DFT results

Within PBE, Bi2NaSb2Sc in Amm2 is found to have an a-axis length of 4.326 Å, a b of 4.620 Å, a c-axis lattice parameter of 16.96 Å, a density of 7.147 g/cm3, a nearest-neighbor distance averaged over all atoms of 3.150 Å and a shortest Bi nearest-neighbour distance of 3.043 Å.
Within PBEsol, AuLa3 in P6_3/mmc is found to have an a-axis length of 7.143 Å, a c-axis lattice parameter of 5.107 Å, a density of 9.030 g/cm3 and a nearest-neighbor distance averaged over all atoms of 3.188 Å.
Ge7Ni7PtSi in Cm was studied in PBEsol, where its a-axis length equals 11.53 Å, its b equals 6.908 Å, its c-axis lattice parameter equals 5.366 Å, its density equals 8.877 g/cm3, its nearest-neighbor distance averaged over all atoms equals 2.332 Å and its conventional unit-cell parameter β equals 90.08 degrees.
Sn7ZnO8 in Pmm2 (-0.5% biaxial strain in the (001) plane) was studied in r2SCAN+D3(BJ), where its a-axis length equals 3.796 Å, its b equals 7.523 Å, its c-axis lattice parameter equals 9.545 Å, its density equals 6.241 g/cm3, its nearest-neighbor distance averaged over all atoms equals 2.153 Å and its shortest O nearest-neighbour distance equals 1.993 Å.